Computed values

ordered Hg0.25Cd0.75Se (#215), valence-band holes | HSE06+SOC | Seebeck coefficient (1e+18 cm⁻³ doping, 300 K): 492 μV K⁻¹ | Seebeck coefficient (1e+19 cm⁻³ doping, 300 K): 297 μV K⁻¹ | Seebeck coefficient (1e+20 cm⁻³ doping, 300 K): 126 μV K⁻¹ | Seebeck coefficient (1e+21 cm⁻³ doping, 300 K): 42 μV K⁻¹